Computed values

formula, space group, case, experiment, functional, remark, result
TaVO5, P21/m, "(010) surface, 7.4 Å film", -, rSCAN, -, calculated minimum direct band gap 2.016 eV
HfNb2CN2, #164, "neutral V_Nb defect, 24-atom cell, chemical potentials of the pure elements", -, PBEsol, -, ΔEf 2.62 eV
SrCu2O3 (100) surface, #59, 6.0 Å thick film, -, PBE, -, surface energy 0.79 J m-2
Ca2Sb (100) surface, #139, 7.1 Å thick film, -, PET-OMat-S (machine-learned potential), -, surface energy 0.55 J m-2
ordered NiGe0.5Si0.5, #4, -, -, RPBE, -, mean density of states in a window of roughly ±0.2 eV centred on EF 0.352 states/eV per atom
rock-salt zinc oxide (001) surface, #225, 14.9 Å thick film, "ZnO (P63mc): ionisation energy = 7.3 eV (n-type, depends on adsorbed gases)", PW91, -, ionisation energy 5.15 eV
Bi3SbSeTe5, -, nanosheet, -, PBEsol+D3(BJ), doubtful, electron affinity χ 4.51 eV
ordered Cd0.5Hg0.5S (11-20) surface, #160, 8.3 Å thick film, -, HSE06@PBE, -, calculated minimum direct band gap 1.986 eV
ordered In0.5Al1.5O3, #146, "neutral V_Al defect (site 1 of 3), 40-atom cell, chemical potentials of the pure elements", -, r²SCAN, -, ΔEf 12.39 eV
Al4In2P2As3Sb, #8, -, -, rev-vdW-DF2, doubtful: it includes the strain energy of another functional's geometry, enthalpy of mixing ΔH_mix from the Cm end members In6P2As3Sb and Al6P2As3Sb 11.23 meV/atom
Zr3Cu2Pd2Si2, Amm2, -, -, WC, doubtful: it includes the strain energy of another functional's geometry, enthalpy of mixing ΔH_mix from the P31m end members Zr3Cu4Si2 and Zr3Pd4Si2 -40.48 meV/atom
WMoSeTe2S, P3m1, -, -, r²SCAN+rVV10, -, enthalpy of mixing ΔH_mix from the P3m1 end members WMoSeTe3 and WMoSeS3 39.65 meV/atom